Computed values

At the r2SCAN with half a core hole level, an O atom (neighbours Ga at 1.83 Å (which has 4 O), Ga at 1.88 Å (4 O), Zn at 2.07 Å (5 O); 3.77 Å from the defect) at an O vacancy (charge 0; the missing O was bonded to 1 In, 2 Ga and 1 Zn; nearest metals Zn at 1.5 Å, Ga at 1.7 Å, Ga at 2.3 Å, In at 2.4 Å and Ga at 3.7 Å) in low-density a-InGaZnO4 model with ρ = 5.53 g·cm⁻³ (convolved with a 1 eV broadening function, energies calibrated on the observed peak of ZnO) (remark: not checked against measurements; a learned potential made the glass) shows a cross section at the 1st of 2 maxima in the O K-edge NEXAFS spectrum of 1.49 Mb and a cross section at the 2nd of 2 maxima in the O K-edge NEXAFS of 0.95 Mb.